At the r2SCAN level, a neutral Ir vacancy (next to 1 Fe, 7 Ir and 4 Ru) in RuFeIr₄ intermetallic [Pmmm] (36-atom host supercell, chemical potentials taken from the elemental phases) shows a formation energy E_f of 2.19 eV.
At the HSE06 level, a neutral Mg self-interstitial in Mg₄Pd₂Sn₅ intermetallic [P2/m] (33-atom host supercell, chemical potentials taken from the elemental phases) (remark: doubtful: it includes the strain energy of another functional's geometry) shows a formation energy E_f of 0.81 eV.
At the SevenNet-0 (machine-learned potential) level, a neutral interstitial H atom in Zn₃SSe₂ [P3m1] (36-atom host supercell, chemical potentials taken from the elemental phases) shows a formation energy E_f of 1.08 eV.
At the r2SCAN+rVV10 level, a neutral Ni vacancy (site 1 of 3) in Ru2CoNi3Al6 [P3m1] (36-atom cell, from the pure elements) shows a formation energy E_f of 0.83 eV.
At the PBEsol level, a neutral Fe vacancy in MnRuFeAl intermetallic [R3m] (32-atom host supercell, chemical potentials taken from the elemental phases) shows a formation energy E_f of 2.02 eV.
According to HSE06, a neutral Ag vacancy (site 1 of 3) in AgCu₂ intermetallic [Cm] (in the copper-rich limit, using a cell of 36 atoms) (remark: doubtful: it includes the strain energy of another functional's geometry) has a formation energy E_f of 0.83 eV.
According to r2SCAN, a neutral Nb-on-Zr antisite (site 3 of 3) in zirconium niobium molybdenum carbide Zr₆NbMoC₈ [C2/m] (48-atom host supercell, chemical potentials taken from the elemental phases) has a formation energy E_f of 0.72 eV.
At the PBEsol level, a neutral Mg vacancy in SrMgZn intermetallic [P31m] (27-atom host supercell, chemical potentials taken from the elemental phases) shows a formation energy E_f of 0.92 eV.
According to PBEsol, a neutral Hf-on-Ga antisite in hafnium gallium carbide Hf₁₀Ga₆C [P3̄1m] (34-atom host supercell, chemical potentials taken from the elemental phases) has a formation energy E_f of 2.45 eV.
At the PBEsol level, a neutral Sc vacancy in Sc2CS [R-3m] (28-atom cell, from the pure elements) shows a formation energy E_f of 7.48 eV.
According to LDA, a neutral Ga vacancy (site 2 of 2) in scandium indium gallium nitride Sc₃InGa₂N₆ [Amm2] (24-atom host supercell, chemical potentials taken from the elemental phases) (remark: doubtful: it includes the strain energy of another functional's geometry) has a formation energy E_f of 4.84 eV.
According to SevenNet-0 (machine-learned potential), a neutral Zn-on-Mg antisite (site 2 of 3) in ordered Mg₀.₃₇₅Cd₀.₁₂₅Zn₀.₅O [P3m1] (48-atom host supercell, chemical potentials taken from the elemental phases) has a formation energy E_f of 2.34 eV.
According to vdW-DF2, a neutral Nb self-interstitial in lutetium aluminum niobium oxide Lu₂AlNbO₇ [Cm] (33-atom host supercell, chemical potentials taken from the elemental phases) (remark: doubtful: it includes the strain energy of another functional's geometry) has a formation energy E_f of 4.57 eV.
At the optB86b-vdW level, a neutral Sn-on-Bi antisite in InSnBi [P3m1] (27-atom cell, from the pure elements) (remark: doubtful: it includes the strain energy of another functional's geometry) shows a formation energy E_f of -0.15 eV.
At the MACE-MPA-0 (machine-learned potential) level, a neutral Ti vacancy (site 1 of 2) in ordered Zr₀.₂Ti₀.₈Fe [P4/mmm] (40-atom host supercell, chemical potentials taken from the elemental phases) shows a formation energy E_f of 3.87 eV.
According to PBEsol, a neutral Cd vacancy (next to 2 F and 4 O) in Cd₅B₃O₉F [Cm] (36-atom host supercell, chemical potentials taken from the elemental phases) has a formation energy E_f of 4.73 eV.
At the LDA level, a neutral As vacancy in CuAu-ordered GaAs₀.₅Sb₀.₅ (32-atom host supercell, chemical potentials taken from the elemental phases) (remark: doubtful: it includes the strain energy of another functional's geometry) shows a formation energy E_f of 3.37 eV.
At the r2SCAN level, a neutral Pt-on-Ru antisite in RuRhPt₆ intermetallic [P4/mmm] (32-atom host supercell, chemical potentials taken from the elemental phases) shows a formation energy E_f of -0.15 eV.
At the HSE06 level, a neutral Tl vacancy in francium thallium tantalum oxide Fr₂TlTaO₄ [Imm2] (32-atom host supercell, chemical potentials taken from the elemental phases) shows a formation energy E_f of 1.74 eV.
According to PBEsol, a neutral Pt vacancy (site 3 of 6) in Ir2Pt6GeSi7 [Pm] (32-atom cell, from the pure elements) has a formation energy E_f of 1.66 eV.
At the WC level, a neutral F vacancy (site 1 of 3) in copper zinc fluoride CuZnF₅ [C2/c] (28-atom host supercell, chemical potentials taken from the elemental phases) (remark: not the ground state; doubtful: it includes the strain energy of another functional's geometry) shows a formation energy E_f of 1.22 eV.
According to r2SCAN, a neutral Pd vacancy (13-fold site) in Ti₄CrPd₃ intermetallic [P4/mmm] (32-atom host supercell, chemical potentials taken from the elemental phases) has a formation energy E_f of 2.34 eV.
According to HSE06, a neutral Lu vacancy in Lu₃Pd₄ intermetallic [R3̄] (in the lutetium-rich limit, using a cell of 28 atoms) (remark: doubtful: it includes the strain energy of another functional's geometry) has a formation energy E_f of 3.01 eV.
According to LDA, a neutral As vacancy in InGaNAs [Pmm2] (32-atom cell, from the pure elements) (remark: doubtful: it includes the strain energy of another functional's geometry) has a formation energy E_f of 0.01 eV.
At the HSE06 level, a neutral Zn vacancy (site 2 of 3) in ordered Mg₀.₂₅Zn₀.₇₅O [Cc] (32-atom host supercell, chemical potentials taken from the elemental phases) (remark: doubtful: it includes the strain energy of another functional's geometry) shows a formation energy E_f of 6.98 eV.
At the HSE06 level, a neutral Pd vacancy in VPdS2 [P-6m2] (36-atom cell, from the pure elements) (remark: doubtful: it includes the strain energy of another functional's geometry) shows a formation energy E_f of 1.23 eV.
At the r2SCAN+rVV10 level, a neutral Ra vacancy in sodium radium iridium hydride NaRaIrH₆ [F4̄3m] (36-atom host supercell, chemical potentials taken from the elemental phases) shows a formation energy E_f of 8.56 eV.
According to PET-MAD-S 1.6 (machine-learned potential), a neutral Zr self-interstitial in zirconium arsenide Zr₄As₃ [I4̄3d] (in the zirconium-rich limit, using a cell of 28 atoms) has a formation energy E_f of 5.08 eV.
According to HSE06, a neutral interstitial He atom in Ba₅Ag₃ intermetallic [Fmmm] (in the barium-rich limit, using a cell of 32 atoms) (remark: doubtful: it includes the strain energy of another functional's geometry) has a formation energy E_f of 0.75 eV.
At the LDA level, a neutral Ga interstitial in Hf2In4Ga [P4/mbm] (28-atom cell, from the pure elements) (remark: doubtful: it includes the strain energy of another functional's geometry) shows a formation energy E_f of 0.25 eV.
According to HSE06, a neutral Hf-on-V antisite in HfZrV4 [F-43m] (24-atom cell, from the pure elements) (remark: doubtful: it includes the strain energy of another functional's geometry) has a formation energy E_f of 0.26 eV.
According to HSE06+D3(BJ), a neutral Te-on-I antisite in ScTeI [P3m1] (27-atom host supercell, chemical potentials taken from the elemental phases) (remark: doubtful: it includes the strain energy of another functional's geometry) has a formation energy E_f of 2.06 eV.